DFT results

[r2SCAN meta-GGA] MgY₂F₈ (C2/m, monoclinic), +1.5% uniaxial strain along [010]: maximum distance from Mg to its first-shell neighbors = 2.015 angstrom, ⟨ε⊥⟩ = -0.304 %
[HSE06 hybrid DFT] ordered MgHf₀.₅Ti₀.₅N₂ (P2/m, monoclinic), +1% uniaxial strain along [001]: maximum distance from Mg to its first-shell neighbors = 2.283 angstrom, ⟨ε⊥⟩ = -0.170 %
[r2SCAN meta-GGA] Mg3ZnO4 (Pmmm), -1% uniaxial strain along [010]: maximum distance from Mg to its first-shell neighbors = 2.117 angstrom, ⟨ε⊥⟩ = 0.281 %
[r2SCAN meta-GGA] ordered Mg₀.₇₅Cd₀.₂₅S₀.₂₅Se₀.₂₅Te₀.₅ (Cm, monoclinic), at 1 GPa: maximum distance from Mg to its first-shell neighbors = 2.747 angstrom, volumetric strain = -2.094 %
[HSE06 hybrid DFT] MgBe₂SeS₂ (Cc, monoclinic), +1.2% uniaxial strain along [001]: maximum distance from Mg to its first-shell neighbors = 2.530 angstrom, ⟨ε⊥⟩ = -0.294 %
[HSE06 hybrid DFT] MgNiO₂ (Pmmm, orthorhombic): maximum distance from Mg to its first-shell neighbors = 2.092 angstrom
[r2SCAN meta-GGA] ordered Mg₀.₅Zn₀.₅S (Pna2₁, orthorhombic), +1% biaxial strain in the (001) plane: maximum distance from Mg to its first-shell neighbors = 2.465 angstrom, (001) out-of-plane strain = -0.783 %